{"formula": "monoclinic FeSb3O6", "sg": "Pc", "xc": "r2SCAN+U+rVV10", "formation enthalpy [eV atom⁻¹]": -1.51}
{"formula": "monoclinic Sc2Si5Sb3", "sg": "C2/m", "xc": "r2SCAN+rVV10", "formation enthalpy [eV atom⁻¹]": -0.38}
{"formula": "monoclinic Mg3SiPN5", "sg": "P2_1", "xc": "r2SCAN+rVV10", "formation enthalpy [eV atom⁻¹]": -1.24}
{"formula": "orthorhombic Fe3Ir3Ga2B", "sg": "Fmm2", "xc": "r2SCAN+rVV10", "formation enthalpy [eV atom⁻¹]": -0.19}
{"formula": "kotulskite (PdTe)", "sg": "P6_3/mmc", "xc": "r2SCAN+rVV10", "formation enthalpy [eV atom⁻¹]": -0.36, "experiment": "formation enthalpy -37.7 kJ/mol (kotulskite, 298.15 K)"}
{"formula": "triclinic CsFe12Si16O48", "sg": "P1", "xc": "r2SCAN+U+rVV10", "formation enthalpy [eV atom⁻¹]": -2.53}
{"formula": "orthorhombic AlRuO3", "sg": "P2_12_12", "xc": "r2SCAN", "formation enthalpy [eV atom⁻¹]": -2.03}
{"formula": "orthorhombic FePd5Si3", "sg": "Amm2", "xc": "r2SCAN", "formation enthalpy [eV atom⁻¹]": -0.55}
{"formula": "monoclinic RuReO4", "sg": "P2_1", "xc": "r2SCAN", "formation enthalpy [eV atom⁻¹]": -1.43}
{"formula": "Sr3La2Sb4", "sg": "P41212", "xc": "HSE06", "formation enthalpy [eV atom⁻¹]": -1.32}
{"formula": "tetragonal Fe5Ga2Al", "sg": "I4/mmm", "xc": "r2SCAN", "formation enthalpy [eV atom⁻¹]": -0.07}
{"formula": "monoclinic Cu3In", "sg": "C2/m", "case": "non-spin-polarized", "xc": "r2SCAN", "formation enthalpy [eV atom⁻¹]": -0.01}